First-principles data

Q: What does r2SCAN with HSE06 band edges give for Va_{Sr} in Sr3O5C in I4/mcm (Wyck. 8h, x/a = 0.18, y/b = 0.68, z/c = 0) (remark: further charges may be stable)?
A: The unpaired electrons (charge +2) is 0.00, the unpaired electrons (charge +1) is 1, the unpaired electrons (charge -1) is 1 and the unpaired electrons (charge -2) is 0.00.

Task: estimate the r2SCAN with HSE06 band edges result for W_{Nb} in langasite-type NbAl3Ca3Si2O14.
Answer: unpaired electrons (charge +1) 0.00, unpaired electrons (charge 0) 1 and unpaired electrons (charge -1) 2